Calculated properties

Calculations on the reaction SiN(C(CH3)(NCH3))(CH3)* → Me-amd* + Si* on Si-terminated NiSi2(111) (Me-amd: N,N'-dimethylacetamidinate) with harmonic transition-state theory on RPBE//rev-vdW-DF2 yield a log10 of the forward rate constant in s⁻¹ (200 °C) of 6.9, a log10 of the forward rate constant in s⁻¹ (300 °C) of 8.1, a log10 of the forward rate constant in s⁻¹ (400 °C) of 8.9 and a log10 of the backward rate constant in s⁻¹ (300 °C, per site at unit coverages) of 5.1.
With r²SCAN, we obtain for hydrogen interstitial (H_i) in a-In-Ga-Zn-O with In:Ga:Zn = 2:3:1 (simulation cell of 174 atoms, sample ID 6) (remark: a learned potential made the glass; not checked against measurements) a mean energy over all O sites, relative to the most stable form found (charge +1) of 1.06 eV and a standard deviation of the energy over all O sites (charge +1) of 0.43 eV.